DFT results

## titanium sulfide (Ti₂S) (P6₃/mmc)
WC+SOC results
electronic density of states near the Fermi level (within about 0.2 eV): 0.732 states/eV per atom

## V-Ru-Cu compound VRuCu₂ (P4/mmm)
vdW-DF-cx results
electronic density of states near the Fermi level (within about 0.2 eV): 0.753 states/eV per atom
average band velocity magnitude at EF: 3.000 10⁵ m/s
spin polarisation of the electronic states near the Fermi level: -2.85 %
largest atomic spin magnetic moment: 0.149 μ_B